PBEsol with the coupling to phonons run on tetragonal LaYFe2Rh2GeSi3 (P4mm) finished: Sommerfeld coefficient γ = 13.74 mJ/(mol K²)